compound  space group  measured  functional  remark  energy of formation [eV per atom]
rhombohedral Mo2N  R-3m  Mo2N (phase not stated): formation enthalpy = -19.5 kcal/mol (298.15 K, combustion calorimetry)  r2SCAN  -  -0.3
CsRbCl2  P4/mmm  -  LDA  -  -2.3
rhombohedral K2MgC2O6  R-3m  -  TPSS  doubtful: it includes the strain energy of another functional's geometry  -1.9
monoclinic AgMnAlTe3  Cm  -  TM  not the ground state; doubtful: it includes the strain energy of another functional's geometry  -0.1
Tl4SbBi3  P-43m  -  PBEsol  -  0.2
triclinic AgZnInSeS2  P1  -  PBEsol  doubtful: it relaxed to a cell whose proportions differ from the given one's by over 8%  -0.5
K2CuI  Cmcm  -  r²SCAN+D3(BJ)  -  -0.7
cubic RuPtP  F-43m  -  SOGGA  -  -0.5
rhombohedral Ba2SrMn2O8  R-3m  -  PBEsol  -  -2.4
tetragonal LiInO2  I-42d  -  r²SCAN+D3(BJ)  -  -1.9
orthorhombic NiZnSi  Pmmm  -  AM05  doubtful: it includes the strain energy of another functional's geometry  -0.2
orthorhombic Mg2CdAu3Zn2  Immm  -  SevenNet-0 (machine-learned potential)  -  -0.4
tetragonal MgRh2Si  P4/mmm  -  HSE06  doubtful: it includes the strain energy of another functional's geometry  -1.0
rhombohedral BaPdAgZn  R3m  -  PBEsol  -  -0.4
orthorhombic Ti2VGe2Si4  C222  -  revTPSS  -  -0.6
MnZn2CoSe4  P-42m  -  HSE06  -  -0.8